DFT results

With RPBE, we obtain for an isolated W adatom on Al(111) whose top layer contains Si at a fraction of 1/4 (remark: the same calculation in r2SCAN+rVV10 missed its lab check on metal adatoms; the adatom is metastable, as it's lower once it enters or rearranges the surface; the added element's arrangement is assumed) an adsorption energy referenced to the isolated gas-phase atom (negative if bound) of -5.066 eV.